| Formula | Symmetry | Theory | E_f [eV per atom] |
|---|---|---|---|
| TcVNaO5 | No. 15 | r2SCAN | -2.18 |
| RbVF3 | P63/mmc | r2SCAN | -3.02 |
| Ta4Pt5Si4 | I4/m | PBE | -0.63 |
| double perovskite Ba2NiMoO6 | Fm-3m | r2SCAN+U | -2.49 |